HSE06 gives tetragonal Ca2KRbAs2 (P4mm) a calculated band gap of 2.0 eV.
PBEsol predicts that Cu3V2O8 (P-1) (remark: doubtful: it relaxed to a cell whose proportions differ from the given one's by over 8%; without LO-TO splitting) has a highest zone-center phonon of 888 cm-1.
OFR2 gives cubic AlAuTi (F-43m) an electron effective mass of 0.72 m_e.
N12 predicts that rhombohedral RhKSSe (R3m) has a formation energy of -0.6 eV/atom.
HSE06 predicts that tetragonal Cu3Au4 (I4/mmm) has a calculated band gap of 0.0 eV.
PET-OMat-S+D3(BJ) (machine-learned potential) predicts that monoclinic InCl2Br (Cm) has a volume of 29 Å³/atom.
BLYP gives monoclinic HgMn2MgTe4 (Pm) (remark: not the ground state) a density of states within about 0.2 eV of the Fermi level of 0.080 states/eV per atom, a spin polarisation near the Fermi level of -7.29 % and a largest spin moment on one atom of 4.250 μB.
r2SCAN predicts that trigonal V2NbTa3C6 (P3m1) has a formation energy of -0.7 eV/atom.
PBEsol gives InGa3P4 (Pm) (at 1.5 GPa) a calculated smallest direct gap of 1.035 eV.
HSE06 predicts that trigonal InGa3N3As (P3m1) (remark: without LO-TO splitting) has a highest zone-center phonon of 720 cm-1.
PBEsol predicts that tetragonal AlWTa2 (P4/mmm) has a formation energy of -0.1 eV/atom.
PBEsol gives tetragonal B3As2Sb (I-4m2) (external pressure of 10 GPa) a volume of 14 Å³/atom.
r2SCAN predicts that monoclinic W2Ta2CN3 (Pm) has a density of states within about 0.2 eV of the Fermi level of 0.244 states/eV per atom.
HSE06 gives rhombohedral KClF2 (R-3m) a calculated band gap of 5.1 eV.
PET-OMat-S (machine-learned potential) predicts that trigonal Hg6S2SeTe3 (P3m1) (remark: without LO-TO splitting) has a highest zone-center phonon of 235 cm-1.
HSE06 gives orthorhombic TiGe (Cmcm) a volume of 16 Å³/atom.